DFT results

Mn3GaVSe8 (R3m)
functional: rMS-RPBEl
remark: doubtful
net spin moment: 0.5 μB/atom

Ba₂CdSeO₆ (Fm3̄m, No. 225), keeping the Ba₂MgSeO₆ lattice
functional: HSE06
onset of the high-absorption region (α ≥ 10/μm): 5.188 eV
reflectance R at λ = 589 nm: 12.27 %
refractive index at 589 nm: 2.078
imaginary part of the refractive index at 589 nm: 0.000
refractive index at 193 nm: 2.238
imaginary part of the refractive index at 193 nm: 0.133

FeIr₄In₃ (P4/mmm, No. 123)
functional: HSE06
remark: without LO-TO splitting
maximum zone-center phonon frequency (no LO-TO splitting): 227 1/cm

TiMn₂Fe₅ (I4/mmm, No. 139), +3% (001) biaxial strain, out-of-plane dimension fixed
functional: r²SCAN
remark: doubtful
mean nearest-neighbor separation: 2.607 Å
shortest Mn–neighbor distance in the first coordination shell: 2.607 Å
distance from manganese to the furthest atom in its first coordination sphere: 2.748 Å